First-principles data

| formula | system | method | ⟨q<sub>Bader</sub>⟩ over 2 Mg atoms at 3.2 Å from the defect centre [e] | q<sub>Bader</sub>(O) for one atom 3.6 Å from the defect center [e] |
|---|---|---|---|---|
| rocksalt magnesium oxide | B-H pair (B<sub>Mg</sub>–H<sub>i</sub>), defect charge of +2 | r²SCAN | 1.66 | -1.66 |